CdTe, tellurium-site vacancy neighboring phosphorus replacing tellurium, charge +1, atom: Cd with 1 P at 2.46 Å and 2 Te at 2.82 Å, 2.5 Å from the defect / PBEsol ΔSCF on r2SCAN geometries (remark: such values missed their lab check, which had only other elements) / change in cadmium 3d binding energy from its perfect-crystal value 0.32 eV
substrate-free Hf0.5Zr0.5O2 film with a thickness of 8 cation layers, cut parallel to the (101) plane of the polar Pca21 crystal, c as the polar axis, Hf layers alternating with Zr layers, each surface carrying 1 adsorbed HF per 37 Å² / one-shot HSE06 on r2SCAN+rVV10 orbitals and geometries (remark: not checked against measurements; the bare film is only metastable; it may have no barrier to the lower form; sensitive to the arrangement of H; only metastable) / ionisation potential shift relative to the clean slab (measured from the bulk valence band maximum, averaged over the two faces) 1.14 eV
amorphous In-Ga-Zn oxide (In:Ga:Zn = 2:1:1), O atom (bonded to 2 In and 2 Zn; 3.28 Å from the defect) at interstitial H (charge -1; as H on metal; nearest metals In at 1.8 Å, In at 2.7 Å, Zn at 2.8 Å, Zn at 2.9 Å and Zn at 3.5 Å) / r2SCAN (remark: such values missed their lab check; a learned potential made the glass; usually not the lowest form at this charge) / oxygen-17 quadrupolar coupling C_Q 4.29 MHz / EFG asymmetry parameter η 0.27
reaction Si2H6* → SiH3SiH2* + H* on Si-terminated PtSi(011) (axes b < a < c) precovered with 4.4 PF3 per nm², supercell area of 1.58 nm² / optB88-vdW//rev-vdW-DF2 (remark: the same calculation in rev-vdW-DF2 missed its lab check on clean surfaces' barriers; the layer rearranges into a lower form than its reference; the layer has a lower arrangement that the search missed; the barrier may be too high, as the path starts above the reactants' lowest state; counts from the reactant's rearranged layer; the top may be too high, as its layer is in a higher form than the reactant's; the search may have missed a lower arrangement of the layer) / activation energy (Ea) relative to the adsorbed reactant state 1.38 eV
a-In-Ga-O (cation ratio In:Ga = 1:2), In atom (with a share of the trapped electrons; neighbours O at 2.19, 2.19, 2.27, 2.36 and 2.40 Å; nearest metal Ga at 2.74 Å; 2.23 Å from the defect) at an O vacancy holding one H (charge -1; as H on metal; the missing O was bonded to 1 In and 2 Ga; nearest metals Ga at 1.7 Å, Ga at 1.9 Å, In at 2.2 Å, In at 3.2 Å and Ga at 3.5 Å) / HSE06 ΔSCF on r2SCAN geometries (remark: not checked against measurements; a learned potential made the glass; the structure isn't a minimum in HSE06; metals trap two of the electrons, and in HSE06 such forms are almost never as stable as charge +1; without the cell's charged background, about 0.2 eV higher per unit of positive charge) / In 3d XPS binding energy shift vs. the mean over In atoms in the defect-free film -0.51 eV
a-In-Ga-O (cation ratio In:Ga = 3:1), Ga atom (bonded to 4 O; 3.87 Å from the defect) at an O vacancy (charge 0; the missing O was bonded to 3 In; nearest metals In at 1.6 Å, In at 1.8 Å, In at 2.3 Å, Ga at 3.6 Å and In at 3.8 Å) / HSE06 on r2SCAN geometries (remark: such values missed their lab check; a learned potential made the glass; the sign means little, as η is near 1) / C_Q (e²qQ/h) of ⁷¹Ga 19.2 MHz
a-In-Zn-O (cation ratio In:Zn = 1:2), In atom (bonded to 5 O; to 6 O without the defect; 2.79 Å from the defect) at an O vacancy holding one H (charge -1; as H on metal; the missing O was bonded to 3 In and 2 Zn; nearest metals In at 1.8 Å, Zn at 2.1 Å, In at 2.3 Å, In at 2.8 Å and Zn at 2.9 Å) / HSE06 on r2SCAN geometries (remark: such values missed their lab check, which had only other elements; a learned potential made the glass; it may ionize in a larger cell; metals trap two of the electrons, and in HSE06 such forms are almost never as stable as charge +1; the sign means little, as η is near 1) / ¹¹⁵In quadrupole coupling C_Q (eQV_zz/h) -201 MHz
monoclinic ZrO2, germanium replacing zirconium neighboring carbon replacing oxygen, charge +4, at a 3-fold site of O, C1 symmetry, local vibrational mode: the 3rd highest of 3 / r2SCAN (remark: its lab check passed, but had no case like this) / harmonic vibrational frequency shift on substituting ¹³C for the defect's ¹²C -7.8 cm⁻¹
reaction Hf(CpH)Cl* → Hf(CpH)* + Cl* on Hf/N-terminated HfN(100) / optB88-vdW//rev-vdW-DF2 (remark: the same calculation in rev-vdW-DF2 missed its lab check) / activation energy (Ea) relative to the adsorbed reactant state 0.89 eV
an extra Sn atom in phosphosilicate glass with one P to eight Si, charge +3, mean over cells' lowest sites / r2SCAN (remark: this method missed its lab check; the glass is a bond-switching model; charge or spin leaves the guest in some cells) / minimum interatomic distance to Sn 2.01 Å
a-In-Zn-O (cation ratio In:Zn = 1:1), O atom (of a hydroxyl; neighbours Zn at 2.01 Å (which has 3 O), In at 2.17 Å (5 O); H at 1.001 Å; 1.0 Å from the defect) at an O vacancy holding two H (charge +2; as one H on metal and a hydroxyl; the missing O was bonded to 3 In and 1 Zn; nearest metals Zn at 1.8 Å, In at 2.2 Å, In at 2.3 Å, In at 2.8 Å and In at 3.0 Å) / HSE06 on r2SCAN geometries (remark: such values missed their lab check; a learned potential made the glass; the sign means little, as η is near 1) / oxygen-17 quadrupolar coupling C_Q -4.11 MHz / EFG asymmetry parameter η 0.90
WC (P-6m2), free-standing 1.28 nm thick (0001) film, 9 atomic layers, both faces W-terminated, with 6.8 Cl atoms/nm² adsorbed in an ordered layer on the top face, 300 K, current along [11-20] / r2SCAN (remark: not checked against measurements; the adsorbed atoms are so close that they probably repel and overlap) / ballistic-limit G/W 5.53 G₀/nm / ballistic electrical conductance divided by cross-section area 0.335 ×10¹⁵ S/m² / ballistic conductance per unit area relative to bulk 1.27 / (σ/τ)/(σ/τ)_bulk at equal constant τ 0.998 / ballistic conductance normalized to the clean-film value in the same crystallographic direction 0.851
low-density amorphous InGaZnO4 (4.75 g/cm³), O atom (neighbours Zn at 1.92 Å (which has 4 O), In at 2.04 Å (4 O), In at 2.11 Å (5 O); 3.0 Å from the defect) at an O vacancy (charge 0; the missing O was bonded to 2 In and 1 Ga; nearest metals Ga at 1.6 Å, In at 1.8 Å, In at 2.4 Å, Ga at 3.4 Å and In at 3.6 Å), 1 eV broadening, energies calibrated against the measured ZnO peak / LAK with a full core hole on r2SCAN geometries (remark: such values missed their lab check; a learned potential made the glass) / X-ray absorption onset E_onset at the O K edge (0.25 Mb criterion) 531.08 eV / O K-edge absorption centroid position in the 528–548 eV window 538.12 eV / O K-edge XAS peak position (1st of 3 peaks) 533.8 eV / O K-edge absorption peak energy (2nd of 3 peaks) 538.4 eV / oxygen K-edge NEXAFS peak position (3rd peak out of 3) 545.8 eV
ordered Ga0.75Al0.25P (P-43m), sodium replacing aluminum, atomically ordered alloy / r2SCAN with HSE06 band edges (remark: not converged with the cell's size; may be too deep) / ε(1+/0) − Ev 0.11 eV / Ec − ε(1+/0) 2.17 eV
lone Pd adatom at a square-microfaceted A step on Au(111) / transition-state theory on r2SCAN+rVV10 (remark: this method missed its lab check on barriers) / single-path rate of adatom descent at the step via the hopping mechanism at 25 °C 270 s⁻¹ / single-path rate of adatom descent at the step via the hopping mechanism at 100 °C 27000 s⁻¹ / single-path rate of adatom descent at the step via the hopping mechanism at 250 °C 5e+06 s⁻¹ / single-path rate of adatom descent at the step via the hopping mechanism at 400 °C 9.1e+07 s⁻¹
amorphous In-Ga oxide (In:Ga = 1:5), defect-free / r2SCAN with semicore states (remark: such values missed their lab check; a learned potential made the glass) / average magnitude of the ¹⁷O quadrupole coupling constant C_Q (mean of 8 melt-quenched structures) 4.94 MHz / ¹⁷O NMR quadrupolar coupling C_Q (mean absolute value, minimum over 8 melt-quench models) 4.79 MHz / average absolute oxygen-17 quadrupole coupling constant C_Q (largest of 8 quenched samples) 5.25 MHz / 1σ inter-sample scatter of the mean ¹⁷O NQCC magnitude, C_Q, over 8 quenched models 0.18 MHz / gallium-71 mean absolute C_Q (average of 8 quenched samples) 18.3 MHz / mean size of the quadrupole coupling C_Q of ⁷¹Ga, lowest of 8 quenched samples 17.1 MHz